Calculated properties

formula, case, theory, remark, short lattice constant of the pseudocubic cell [angstrom], intermediate edge length of the pseudocubic cell [angstrom], pseudocubic long-axis length [angstrom]
P21/c monoclinic phase of HfO2 with La dopants at 6.25% of cation sites and charge-neutralizing O vacancies at 1.56% of sites, "lattice-matched to the polar phase's (001) plane under -2% biaxial strain, own minimum-energy orientation, cation disorder from a single Hf30La2O63 SQS", DFT-r2SCAN, not checked against measurements, 4.956, 5.175, 5.379
antipolar orthorhombic (Pbca) ZrO2 with Ba on 3.12% of the cation sites and compensating vacancies on 1.56% of the O sites, "clamped to the polar phase's (001) plane at -1% biaxial strain, in its own lowest orientation, one quasi-random Zr31BaO63 cell", r2SCAN+rVV10, not checked against measurements, 5.012, 5.139, 5.238
P21/c monoclinic phase of ZrO2 with Ga dopants at 12.5% of cation sites and charge-neutralizing O vacancies at 3.12% of sites, "lattice-matched to the polar phase's (111) plane under -2% biaxial strain, own minimum-energy orientation, cation disorder from a single Zr28Ga4O62 SQS", DFT-r2SCAN, not checked against measurements; the monoclinic phase is strongly distorted, 5.069, 5.153, 5.376
t-ZrO2:Sc (P42/nmc) with 6.25% Sc on the cation sublattice and 1.56% charge-compensating V_O on the O sublattice, "lattice-matched to the polar phase's (001) plane under +1% biaxial strain, own minimum-energy orientation, cation disorder from a single Zr30Sc2O63 SQS", DFT (LDA), not checked against measurements, 4.993, 5.065, 5.253